DFT results

Ge3Si5 in Amm2, -2% biaxial strain in the (100) plane by DFT-PBEsol -> lowest optical phonon frequency at Γ (imaginary shown as negative) 67.72 cm⁻¹
trigonal Zn₄S₃Se in P3m1, #156 by PBEsol+D3(BJ) -> calculated VBM–CBM gap 1.35 eV
trigonal Pb₃S₂Se in P3̄m1, #164 by MACE-MPA-0 (machine-learned potential) -> Voigt–Reuss–Hill shear modulus 23.51 GPa, VRH-averaged elastic modulus E 60.52 GPa, elastic tensor component C11 76.81 GPa, elastic tensor component C12 27.73 GPa, elastic tensor component C13 37.38 GPa, elastic tensor component C33 68.31 GPa
tetragonal LaFe₂P₂ in I4/mmm, #139, +1.6% biaxial strain in the (001) plane by MACE-MPA-0 (machine-learned potential) -> strain energy Es 5.579 meV atom⁻¹, average in-plane normal stress (+ tensile, − compressive) 3.598 GPa